Simulation summary

1. Cs2K3NaO2Te (space group P-4m2): r²SCAN (remark: doubtful) harmonic average of the effective mass of holes over crystal directions 1.127 m₀
2. BiGaGe2S5 (space group P3m1, No. 156): rev-vdW-DF2 harmonic average of the effective mass of holes over crystal directions 0.508 m₀
3. W2Mo2SeTe7 (space group Pm): GLLB-SC (remark: doubtful) harmonic average of the effective mass of holes over crystal directions 0.633 m₀
4. LiNaSe (space group F-43m, No. 216), biaxially strained by -2.25% in the (001) plane, cell otherwise fixed: LDA harmonic average of the effective mass of holes over crystal directions 0.646 m₀, ΔE vs. the undeformed cell 5.530 meV atom⁻¹, half-trace of the in-plane stress tensor (compression negative) -1.901 GPa
5. HfO6SnZn2 (space group R3, No. 146), +1.5% shear, axes [0001] and [11-20]: PBE harmonic average of the effective mass of holes over crystal directions 2.511 m₀, ΔE vs. the undeformed cell 0.594 meV atom⁻¹, shearing stress (τ) 1.070 GPa
6. Ba2LaNbO6 (space group C2/m, No. 12), -0.8% equibiaxial strain in (010): AM05 (remark: doubtful) harmonic average of the effective mass of holes over crystal directions 1.628 m₀
7. GeO3Ti (space group P4mm, No. 99): GLLB-SC harmonic average of the effective mass of holes over crystal directions 0.699 m₀
8. BiBr2CuI2 (space group P2/m, No. 10), at 1.5 gigapascals: LDA+U (remark: doubtful) harmonic average of the effective mass of holes over crystal directions 0.641 m₀